DFT results

Compound & Space group & Method & Remark & Highest optical phonon frequency at Γ [cm^-1] \\
\hline
PdAuSn8 & C222 & DFT (PBEsol) & without LO-TO splitting & 158 \\
ordered W$_{0.5}$Mo$_{0.5}$Si$_2$ & Cmme, orthorhombic & DFT (PBEsol) & without LO-TO splitting & 443 \\
TiVW2N2 & Imm2 & PET-OMAD-S (machine-learned potential) & without LO-TO splitting & 675 \\
SnPb$_2$S$_2$Te & P3m1, trigonal & DFT (PBE) & without LO-TO splitting & 212 \\
PdPtSi & F-43m, cubic & DFT (PBE) & without LO-TO splitting & 312 \\
Ga2AlAs3 & Cmc21 & DFT (PBEsol) & without LO-TO splitting & 356 \\
zinc metastannate (ZnSnO$_3$) & C2/m, monoclinic & DFT (PBE) & without LO-TO splitting & 658 \\
AlGaSe$_3$ & Cm, monoclinic & PET-MAD-S 1.6+D3(BJ) (machine-learned potential) & without LO-TO splitting & 408 \\